At the r2SCAN+rVV10 level, a shorted capacitor of polar (Pca21) ZrO2 (111) between Ru(0001) electrodes (6 cation planes thick, hcp Ru strained to fit the film, abrupt single-domain model, polarization counted from cubic fluorite, with 1/2 O removed and 1/2 N added for each outermost cation at its top interface, polarized toward the top interface) (remark: not checked against measurements; includes any change in the interface's reconstruction) shows an energy change from the stoichiometric interface (relative to O2 and N2 at 0 K, uncorrected) of 2.00 eV per O replaced. According to r2SCAN+rVV10, a shorted capacitor of polar (Pca21) Hf0.5Zr0.5O2 (111) between Ir(111) electrodes (6 cation planes thick, ordered alloy, fcc Ir strained to fit the film, abrupt single-domain model, polarization counted from cubic fluorite, with 1/2 O removed and 1/2 F added for each outermost cation at its top interface, polarized toward the top interface) (remark: not checked against measurements; includes any change in the interface's reconstruction) has an energy change from the stoichiometric interface (relative to O2 and F2 at 0 K, uncorrected) of -0.63 eV per O replaced. At the PBEsol on r2SCAN+rVV10 geometries level, a ferroelectric o-phase (Pca21) HfO2 (001) layer between two grounded W (110) contacts (8 cation planes thick, bcc W strained to fit the film, abrupt single-domain model, polarization counted from cubic fluorite, with 1/2 O removed and 1/2 N added for each outermost cation at its top interface, polarized away from the top interface) (remark: not checked against measurements; includes any change in the interface's reconstruction) shows an energy change from the stoichiometric interface (relative to O2 and N2 at 0 K, uncorrected) of 1.84 eV per O replaced.